Calculated properties

| Crystal | System | Functional | Remark | Kinetic energy of the scattered Xe [eV] | Ratio of outgoing to incoming kinetic energy for scattered xenon [%] | Polar exit angle θf of scattered Xe, measured from the normal [°] | Total scattering angle of reflected Xe with respect to the incident beam direction [°] |
|---|---|---|---|---|---|---|---|
| adsorbate-free Pt(111) | one impact of a neutral 14.3 eV Xe atom, incidence angle 45° from the surface normal, impact parameters 1.84 and 1.91 Å to two top-layer Pt atoms, slab at 0 K | r2SCAN molecular dynamics | not checked against measurements; one trajectory, not a mean | 6.97 | 48.7 | 46 | 90 |